First-principles data

Formula	Space group	Case	measured	Theory	Remark	Result
tetragonal WCaBa$_{2}$O$_{6}$	I4/m, no. 87	(110) plane strained biaxially by +1.2%	-	GLLB-SC	doubtful	directionally averaged hole effective mass (harmonic mean) 8.279 mₑ
trigonal TiAsCl	P3m1, no. 156	-	-	LDA	-	directionally averaged hole effective mass (harmonic mean) 1.463 mₑ; modulus of rigidity (Hill average) 26.46 GPa; E$_{VRH}$ 64.88 GPa; single-crystal elastic constant C11 117.0 GPa; single-crystal elastic constant C12 28.49 GPa
tetragonal SnTiBa$_{2}$O$_{6}$	P4/mmm, no. 123	(110) plane strained biaxially by -1%	-	GGA-PBEsol	doubtful	directionally averaged hole effective mass (harmonic mean) 1.110 mₑ
trigonal ordered ZnS$_{0.75}$Se$_{0.25}$	P3m1, no. 156	+2% [0001] uniaxial strain, lateral dimensions fixed	-	LDA	-	directionally averaged hole effective mass (harmonic mean) 0.351 mₑ; strain energy 2.758 meV/atom; uniaxial stress σ (positive in tension) 2.954 GPa
rhombohedral LiSbOTe	R3m, no. 160	-	-	GGA-PBEsol	-	directionally averaged hole effective mass (harmonic mean) 0.241 mₑ
trigonal AlBN$_{2}$	P3m1, no. 156	-	-	GGA-PBEsol	-	directionally averaged hole effective mass (harmonic mean) 0.829 mₑ
monoclinic Sn$_{3}$HfO$_{8}$	C2/m, no. 12	(001) plane strained biaxially by +0.8%	-	GGA-PBE	-	directionally averaged hole effective mass (harmonic mean) 1.663 mₑ
galena (PbS)	Fm-3m	-	hole mass = 0.1 m_e (halite, density-of-states)	GGA-PBE	-	directionally averaged hole effective mass (harmonic mean) 0.138 mₑ
YSc2GaN4	I4/mmm	-	-	GGA-PBEsol	-	directionally averaged hole effective mass (harmonic mean) 0.403 mₑ
PbSO4	Pmn21	-	-	GGA-PBEsol	doubtful	directionally averaged hole effective mass (harmonic mean) 0.722 mₑ
tetragonal TiBaO$_{3}$	-	(110) plane strained biaxially by -2.4%	-	r²SCAN	doubtful	directionally averaged hole effective mass (harmonic mean) 1.194 mₑ
orthorhombic BrF$_{3}$	Cmc2$_{1}$, no. 36	-	-	LDA	-	directionally averaged hole effective mass (harmonic mean) 1.867 mₑ